crystal & space group & system & method & result \\
\hline
trigonal CsAl(SO$_{4}$)$_{2}$ & P-3m1 & - & hybrid DFT (HSE06) & high-frequency dielectric constant ε$_{∞}$ 2.26; refraction index 1.50; birefringence 0.001; sub-bandgap reflectance 0.040; electronic polarizability 13.1 Å³ per formula unit \\
normal spinel Li$_{2}$ZnCl$_{4}$ & - & n-type conduction & HSE06 with spin–orbit coupling & absolute Seebeck coefficient S(T = 300 K) at doping level N = 1e+18 cm⁻³ -381 μV K⁻¹; absolute Seebeck coefficient S(T = 300 K) at doping level N = 1e+19 cm⁻³ -193 μV K⁻¹; absolute Seebeck coefficient S(T = 300 K) at doping level N = 1e+20 cm⁻³ -69 μV K⁻¹ \\
Ag3WO3F3 & R3 & - & DFT (r2SCAN) & frequency of the strongest IR mode 766 cm⁻¹; infrared intensity I$_{IR}$ of the strongest IR-active phonon 2471 km/mol; total infrared intensity 4630 km/mol; highest polar longitudinal optical phonon frequency 894 cm⁻¹ \\
orthorhombic LiVO$_{2}$(TeO$_{3}$) & P2$_{1}$2$_{1}$2$_{1}$ & - & DFT (r2SCAN) & highest polar longitudinal optical phonon frequency 962 cm⁻¹ \\